At the rMS-RPBEl level, monoclinic XeC2O4F2 (space group C2/m, no. 12) ((100)-plane biaxial strain: -4.5%) shows a m_e* of 2.92 mₑ. At the WC level, orthorhombic C13H6F4O4Te (space group P2_12_12_1, no. 19) shows a m_e* of 4.04 mₑ. According to HSE06, orthorhombic BeSiN2 ((010)-plane biaxial strain: -0.5%) has a m_e* of 0.45 mₑ. According to PBEsol, tetragonal RuCaO4 (space group I4_1/amd, no. 141) ((001)-plane biaxial strain: -1%) (remark: doubtful) has a m_e* of 2.94 mₑ. At the r²SCAN level, monoclinic AlGaY2N4 (space group C2/m, no. 12) (uniaxial [010] strain of +1%, laterally clamped) (remark: doubtful) shows a m_e* of 0.39 mₑ. According to vdW-DF-cx, CO2 (space group P42/mnm) has a m_e* of 0.78 mₑ. At the r²SCAN level, ilmenite-type ZnGeO3 ([0001], [1-100] shear strain component = +2.25%) shows a m_e* of 0.25 mₑ. According to r²SCAN, orthorhombic Al2Ga2AsSb3 (space group Fmm2, no. 42) (chemically ordered, Amm2) has a m_e* of 0.13 mₑ. At the rev-vdW-DF2 level, trigonal SnAlTe3 (space group P-31m, no. 162) (lattice parameters set to AlGeTe3 values) (remark: doubtful: the gap is so narrow that the bands may be inverted) shows a m_e* of 0.36 mₑ. According to GLLB-SC, trigonal S (space group P3_221, no. 154) (pressurized to 1 GPa) has a m_e* of 0.80 mₑ. At the mBJ level, tetragonal TcRb3O4 (space group I-42m, no. 121) shows a m_e* of 3.28 mₑ. According to vdW-DF3-opt2, SbAlO3 (space group R3m) has a m_e* of 0.40 mₑ.